DFT results

- NiCp2 adsorbed on bare Mo(110), coverage 0.89 per nm², intact: r2SCAN+rVV10 (remark: partly dissociated, with a bond stretched by over 18%; at best metastable, as a reacted form is lower in r2SCAN+rVV10) net atoms-in-molecules (Bader) charge on the adsorbate -1.76 e, ΔΦ_ads -1.13 eV, adsorbate spin magnetic moment from Hirshfeld partitioning (absolute value) 0.00 μB